{"compound": "the gas-phase reaction tmeda → CH3N(CH3)CHCH2 + HN(CH3)2", "system": "tmeda: tetramethylethylenediamine", "method": "rev-vdW-DF2//PBE0-D3(BJ)", "remark": "the same calculation in ωB97M-V missed its lab check on main-group barriers", "transition-state enthalpy relative to reactants at 298 K, one step [kJ/mol]": 236.7}
{"compound": "third TS of H3PO4-promoted hydrolytic Si–N bond scission in aqueous Si(NH2)3-NH2 (a molecular model of silicon nitride)", "system": "3 further explicit waters, etchant at 1 mol/L, associative path; at this point: 2 H transfers", "method": "B3LYP-D4/C-PCM", "distance between the central Si and the leaving N [Å]": 1.985, "magnitude of the imaginary frequency ν‡ [1/cm]": 713}
{"compound": "a free-standing (001) film of 8 cation layers cut from monoclinic (P21/c) ZrO2", "system": "in-plane lattice relaxed, with areas as cut, bare", "method": "r²SCAN+rVV10", "remark": "the same calculation in HSE06 missed its lab check; the k-mesh can miss a band edge", "ionization energy (IE) from the bulk VBM to the mean vacuum level of the two faces [eV]": 7.82}
{"compound": "a-In-Ga-O (cation ratio In:Ga = 1:1)", "system": "O atom (neighbours Ga at 1.89 Å (which has 4 O), In at 2.05 Å (4 O), In at 2.10 Å (5 O); 2.53 Å from the defect) at an O vacancy (charge +2; the missing O was bonded to 3 In and 1 Ga; nearest metals In at 2.2 Å, Ga at 2.3 Å, In at 2.5 Å, In at 2.6 Å and Ga at 3.8 Å)", "method": "r²SCAN with a full core hole", "remark": "such values missed their lab check; a learned potential made the glass", "E_onset(with defect) − E_onset(without defect) for the same atom's O K-edge absorption [eV]": -0.16, "O K-edge NEXAFS centroid shift referenced to the same atom without the defect [eV]": -0.29}